We ran r2SCAN on Al diffusion along the coincidence interface of Rh(111) with Al-terminated α-Al2O3(0001) (matched at 3:1 surface cells, rotated by 30°, Al2O3 strained by -2.2% and -2.2%) (remark: this method missed its lab check; an idealized interface; the cell's two interfaces act on each other across the thin layer) and found that its Em of the Al–vacancy complex on Rh sites, ∥ [-101] is 1.53 eV, its Em of the Al–vacancy complex on Rh sites, ∥ [1-21] is 1.53 eV, its Al interstitial(cy) migration barrier along [-101] is 1.69 eV and its Al interstitial(cy) migration barrier along [1-21] is 1.69 eV.
When the recoil ejection of O from the surface of chlorinated monoclinic HfO2(-111), with 2.3 terminal Cl and 6.9 bridging Cl per nm² (kick 25° from the outward normal at a random open azimuth to the O atom, which has 3 O-Hf bonds to the surface and lies 2.20 Å below the highest atom, 1.31 nm² cell at 0 K) is calculated with r2SCAN molecular dynamics (remark: not checked against measurements; it passes close to another atom; from the kinematics of one elastic head-on hit from behind, so not a sputtering threshold), the lowest helium ion kinetic energy that can impart the threshold recoil is 17.7 eV, the lowest neon ion kinetic energy that can impart the threshold recoil is 11.5 eV, the lowest argon ion kinetic energy that can impart the threshold recoil is 13.9 eV, the lowest krypton ion kinetic energy that can impart the threshold recoil is 21.0 eV, the lowest xenon ion kinetic energy that can impart the threshold recoil is 29.2 eV and the critical electron-beam energy for recoil ejection is 76.7 keV.
When a single interstitial Co atom in a-AlN (charge -1, Fermi level at mid-gap, mean over cells' lowest sites) is calculated with DD-PBE0 on r2SCAN geometries (remark: not checked against measurements; a learned potential made the glass), the incorporation energy relative to an isolated Co atom is -0.98 eV.
When the reaction 3 Hf(N(CH3)2)4(g) + 4 NH3(g) → Hf3N4(s) + 12 CH3NCH2(g) + 12 H2(g) is calculated with r2SCAN+rVV10//rev-vdW-DF2 (remark: this method missed its lab check, putting depositions too far uphill), the ΔEel for the reaction is 12.87 eV, the reaction free energy at 200 °C with each gas at 1 bar is -0.83 eV, the reaction free energy at 300 °C with each gas at 1 bar is -3.01 eV and the reaction free energy at 400 °C with each gas at 1 bar is -5.23 eV.
When an O atom (neighbours Ga at 1.81 Å (which has 4 O), Ga at 1.87 Å (3 O), Ga at 2.12 Å (5 O); 3.41 Å from the defect) at an O vacancy holding one H (charge 0; as H on metal; the missing O was bonded to 2 Ga and 2 Zn; nearest metals Zn at 1.8 Å, Ga at 1.9 Å, Ga at 2.0 Å, Zn at 2.2 Å and Ga at 3.3 Å) in amorphous Ga-Zn-O with Ga:Zn = 5:1 is calculated with LAK on r2SCAN geometries (remark: not checked against measurements; a learned potential made the glass; it may ionize in a larger cell; this form is never the stable one in HSE06), the isotropic ¹⁷O hyperfine constant a_iso is -96.0 MHz, the smallest-magnitude principal component of the oxygen-17 hyperfine interaction is -88.0 MHz, the oxygen-17 principal hyperfine parameter A of intermediate magnitude is -88.0 MHz and the ¹⁷O hyperfine principal value (largest in magnitude) is -112 MHz.
We ran detailed balance with unit sticking on r2SCAN+rVV10//rev-vdW-DF2 on the BH2N(C(CH3)(NCH3))(CH3) surface species on cobalt (0001) (remark: the same calculation in rev-vdW-DF2 missed its lab check on binding energies; a lower, chelated state may have been missed) and found that its log10 k_des(400 °C) in s⁻¹ is -0.6.
We ran r2SCAN+rVV10 on a surface Al atom (bonded to H and 3 N; 0.1 Å below the adsorbate-free surface's top heavy atom) beside intact adsorbed SiH2I2 on clean AlN(10-10) surface (coverage 1.08 per nm²) (remark: at best metastable, as a reacted form is lower) and found that its internuclear distance of the aluminum-hydrogen bond is 1.69 angstrom, its distance from Al to its nearest bonded N neighbour is 1.82 angstrom and its longest Al–N bond length is 1.96 angstrom.
When the bilayer with PtSe2 below and SnSSe above, AbC AcB stacking, SnSSe layered Se-Sn-S from the bottom (sites lettered from the bottom, anions in capitals, strained to a common lattice) is calculated with r2SCAN+rVV10 (remark: not checked against measurements), the VBM energy at 0.38 of the way from Γ to K, with the vacuum level above the slab set to zero is -6.050 eV, the fraction of the VBM state localized on layer 1 from the bottom is 89 %, the fraction of the VBM state localized on layer 2 from the bottom is 11 %, the M-point conduction-band minimum (CBM) measured from the upper-surface vacuum level is -5.381 eV, the layer 1 character of the conduction-band minimum (bottom layer = 1) is 3 % and the layer 2 character of the conduction-band minimum (bottom layer = 1) is 97 %.
When LiIr3 [Imm2] ((101) top surface, current along [11-1], single crystal with fully diffuse surfaces) is calculated with r2SCAN + a Boltzmann size-effect model (remark: not checked against measurements; its bulk resistivity comes from a calculation that missed its lab check), the film resistivity ρ at t = 5 nm, T = 295 K is 30.6 μΩ cm, the film resistivity ρ at t = 10 nm, T = 295 K is 25.8 μΩ cm and the film resistivity ρ at t = 20 nm, T = 295 K is 23.2 μΩ cm.
When vanadium substituting for B in c-boron nitride (charge -1, spin 3/2, about C3v symmetry, nucleus: B with 4 N at 1.50 to 1.59 Å, 2.57 Å from the atom with the most spin, mean of 3 alike) is calculated with HSE06 (remark: in a test radical the isotropic part was over 25% off the all-electron value), the principal ¹¹B hyperfine coupling constant of smallest magnitude is 1.61 MHz, the intermediate-magnitude principal value of the ¹¹B hyperfine tensor is 1.85 MHz, the largest-magnitude principal value of the ¹¹B hyperfine tensor is 5.77 MHz and the core-polarization contribution to the ¹¹B isotropic hyperfine coupling constant is -0.35 MHz.
We ran harmonic transition-state theory on rev-vdW-DF2 on the reaction Ni(tmeda)Cl2* → Ni(tmeda)Cl* + Cl* on Al/Ni-terminated NiAl(110) precovered with 6.1 Cl per nm² (1.64 nm² cell, tmeda: tetramethylethylenediamine) (remark: this method missed its lab check on clean surfaces' barriers; the barrier may be too high, as the path starts above the reactants' lowest state; the layer rearranges into a higher form than its reference, and a lower one may exist; the search may have missed a lower arrangement of the layer; any barrier to entering the layer is left out; no saddle was found on the path; may be too fast, as any rise to the separated fragments isn't counted) and found that its common logarithm of the reaction probability per surface collision from the gas phase at 300 °C, layer blocking not included is 0.0.
We ran r2SCAN+rVV10 on the etch step CH3F(g) → CH3 (on 1 Au) + F (on 2 Au) (CH3F breaking its C-F bond) on pristine Au(111) surface (1.16 nm² cell) (remark: a structure isn't fully relaxed) and found that its Bader charge of the reacting C atom at the transition state is 0.04 e and its Bader charge of the reacting F atom at the transition state is -0.62 e.
We ran HSE06 on r2SCAN geometries on an O atom (bonded to 3 In; 3.04 Å from the defect) at an O vacancy (charge +2; the missing O was bonded to 4 In; nearest metals In at 2.2 Å, In at 2.2 Å, In at 2.4 Å, In at 2.4 Å and In at 3.0 Å) in amorphous In-Zn oxide (In:Zn = 5:1) (remark: such values missed their lab check; a learned potential made the glass) and found that its ¹⁷O quadrupole coupling constant (C_Q) is 6.27 MHz.
We ran r2SCAN molecular dynamics on the recoil ejection of H from the surface of pristine Si(100) in the p(2×2) buckled-dimer reconstruction after an uptake of 5.1 H atoms nm⁻² (kick along the outward normal to the H atom, which has 1 H-Si bond to the surface and is outermost, 1.18 nm² cell at 0 K, one trajectory after a recoil of 3.707 eV) and found that its upward displacement of the H atom at 2.13 fs is 0.53 angstrom, its upward displacement of the H atom at 4.93 fs is 1.05 angstrom, its upward displacement of the H atom at 9.1 fs is 1.56 angstrom and its upward displacement of the H atom at 15.05 fs is 2.05 angstrom.
We ran PBEsol on r2SCAN geometries on a single interstitial In atom in a-CaMgSi2O6 (charge 0, mean over cells' lowest sites) (remark: not checked against measurements; a learned potential made the glass) and found that its solution energy referenced to bulk In is 2.59 eV and its incorporation energy relative to an isolated In atom is -0.13 eV.
We ran rev-vdW-DF2 on a single Al adatom on bare CoSi2(111), ending in a Si-Co-Si trilayer (remark: the same calculation in r2SCAN+rVV10 missed its lab check on metal adatoms) and found that its adatom adsorption energy E_ads (gas-phase atom as zero, negative if bound) is -4.044 eV.